crystal	symmetry	method	result
NaC3O3N3H3Cl	P63/mmc	DFT-r2SCAN	electrons per atom (filled shells, C 2p) 1.7; band centre from the valence band top (filled shells, C 2p) -6.88 eV; electrons per atom (filled shells, O 2p) 4.7; band centre from the valence band top (filled shells, O 2p) -3.05 eV; electrons per atom (filled shells, N 2p) 3.9; band centre from the valence band top (filled shells, N 2p) -6.00 eV
RbTi2Cl6	C2/m	r²SCAN+U+rVV10	magnetisation 0.14 T
Mo3S6Se2W	P-6m2	r²SCAN+rVV10	formation energy -0.89 eV per atom
Sr3Sc2IrO9	P-3m1	DFT-r2SCAN	computed least direct gap 0.79 eV; computed band gap with spin-orbit coupling 0.57 eV
Ca4O9Ta2	Pbcn	DFT-r2SCAN	electron density of states mass 4.5 m_e; effective density of conduction states at 300 K 2.4e+20 per cm³; distance to the next conduction band 0.00 eV; hole mass 14 m_e; hole density of states mass 11 m_e; effective density of valence states at 300 K 8.8e+20 per cm³
AlInNi6	P4/mmm	DFT-r2SCAN	electrons per atom (filled shells, Ni 3d) 8.9; band centre from the Fermi level (filled shells, Ni 3d) -1.89 eV; electrons per atom (filled shells, In 5s) 1.3; band centre from the Fermi level (filled shells, In 5s) -6.67 eV; electrons per atom (filled shells, In 5p) 2.4; band centre from the Fermi level (filled shells, In 5p) -4.11 eV
CaGe4LaRh4	P4/mmm	DFT-r2SCAN	plasma frequency 3.80 eV; rms Fermi velocity 4.73 ×10⁵ m/s; resistivity times mean free path 17.5 ×10⁻¹⁶ Ω m²; lowest plasma frequency 3.28 eV; highest plasma frequency 4.68 eV; resistivity times mean free path along best axis 12.6 ×10⁻¹⁶ Ω m²
Ge2Lu2O7	P-1	DFT-r2SCAN	mean Bader basin volume (Lu) 12.1 Å³; mean Bader basin volume (Ge) 7.4 Å³; mean Bader basin volume (O) 13.7 Å³
PbRbS4Ta	P21/m	r²SCAN+rVV10	mean electron effective mass 2.10 electron masses
CuO15V6	P-1	r²SCAN+U	mean Bader charge (Cu) 1.16 e; mean Bader charge (V) 2.29 e; mean Bader charge (O) -0.99 e
gamma2-Mn5Al8	R3m	DFT-r2SCAN	mean Bader charge (Mn) -0.60 e; mean Bader charge (Al) 0.38 e
GdNaP2S6	P-1	DFT-r2SCAN	volume 23.0 Å³ per atom
LiMoO4Si	Cmcm	r²SCAN+U	nearest neighbours (Si–O) 1.60 Å; nearest neighbours (Li–O) 1.90 Å; nearest neighbours (Mo–O) 2.10 Å
C4K3N4O2Re	P-1	DFT-r2SCAN	quadrupole coupling size (O) 4.39 MHz; highest NQR line (O) 1.32 MHz
AgCuAs2Se4	Fmm2	r²SCAN+rVV10	interband ε2 (3 eV) 9.3; interband ε2 (5 eV) 8.2
AsMnZr	Pnma	DFT-r2SCAN	mean Bader basin volume (Zr) 14.9 Å³; mean Bader basin volume (Mn) 13.5 Å³; mean Bader basin volume (As) 21.3 Å³